half-Heusler TaCoSn (331) (space group #216), spin-restricted by r2SCAN (remark: may be polar) => surface energy 2.5 J/m2
CdAsP (space group #24) by HSE06 => theoretical least direct gap 1.76 eV, theoretical band gap with spin-orbit coupling 1.16 eV, density 5.05 g/cm³, energy above competing phases 37 meV/atom
Sc3GeS2 (space group #71) by r2SCAN => volume 19 Å³/atom
SrSn2O5 (space group #64) by r2SCAN => volume 14 Å³/atom
rock-salt YTe (space group Fm-3m) by r2SCAN => shear modulus 25 GPa, Young's modulus 66 GPa
Sc3SiSe2 (space group #15) by r2SCAN => density 4.33 g/cm³, energy above competing phases -4 meV/atom, cohesive energy 5.18 eV/atom, states at Fermi level 0.31 per eV per atom
CsZnAuSe2 (space group Cmme) by perturbation theory (r2SCAN) => electronic permittivity, as AMSET was given it 5.3
Ti2V(PO4)3 (space group Cmcm), temperature: 300 by Boltzmann equation in r2SCAN+U (remark: without scattering by spins) => mean lattice thermal conductivity in r2SCAN+U at 300 K 14.94 W/(m K), lattice thermal conductivity in its worst direction at 300 K by the Boltzmann equation in r2SCAN+U 10.62 W/(m K), ratio of the best direction's lattice thermal conductivity to the worst's at 300 K by the Boltzmann equation in r2SCAN+U 1.78
Cu2NiSiO5 (space group #1) by r2SCAN+U => shear modulus 44 GPa, Young's modulus 115 GPa
Sc2NiGa8 (space group #123) by r2SCAN => share of the positive part of the expansion at 300 K that modes with a negative Grüneisen parameter cancel, by r2SCAN 0.00 %, mean linear thermal expansion at 300 K in the full quasi-harmonic approximation by r2SCAN 18.5 10⁻⁶/K, product of Young's modulus and the square of r2SCAN's mean linear expansion at 300 K 33.5 J/(m³ K²)
La2SbS5 (space group #55) by HSE06 => theoretical least direct gap 0.85 eV, density 5.10 g/cm³, energy above competing phases 29 meV/atom
Mg3CdS4 (space group P-43m) by r2SCAN+rVV10 => hydrostatic piezoelectric coefficient 0.0 pC/N, largest piezoelectric shear coefficient 11.1 pC/N, largest coupling of a shear thickness vibration 5.74 %